Compound & Case & Theory & Remark & Result \\
\hline
formation of MoP(PF3)2* and NH3* from Mo(NH3)P(PF3)2* on the Mo/N-terminated (001) facet of β-phase Mo2N & - & optB88-vdW//rev-vdW-DF2 & the same calculation in rev-vdW-DF2 missed its lab check & forward activation barrier from the adsorbed reactant 1.07 eV \\
hydrogen-terminated silicon (111) surface (one H per topmost atom) after replacing 5.2 hydrogen atoms per square nanometer with iodine & recoil ejection of SiI from the surface, SiI group with 3 Si–Si bonds to the solid and its Si at 2.45 Å below the outermost atom, launched as a whole with 29.17 eV along the outward normal, 1.15 nm² surface cell, T = 0 K, single trajectory & r2SCAN molecular dynamics & - & potential energy change at 64.91 fs 7.52 eV; potential energy change at 74.87 fs 8.31 eV; potential energy change at 124.79 fs 9.16 eV \\
gas-phase protolysis Ru(dmpd)2 + HI → Ru(dmpd)I + Hdmpd & Hdmpd: 2,4-dimethyl-1,3-pentadiene, dmpd: 2,4-dimethylpentadienyl & ωB97M-V//ωB97X-D3(BJ) & - & κ_Eckart (highest TS, 100 °C) 1; κ_Eckart (highest TS, 200 °C) 1; κ_Eckart (highest TS, 300 °C) 1; κ_Eckart (highest TS, 400 °C) 1 \\
Ni adatom at a close-packed Ta(110) step & - & transition-state theory on RPBE with PBEsol's prefactor & the same calculation in r2SCAN+rVV10 missed its lab check on barriers & jump rate per path parallel to the step at its foot, 25 °C 55000 s⁻¹; jump rate per path parallel to the step at its foot, 100 °C 1.9e+06 s⁻¹; jump rate per path parallel to the step at its foot, 250 °C 1.1e+08 s⁻¹; jump rate per path parallel to the step at its foot, 400 °C 1.1e+09 s⁻¹ \\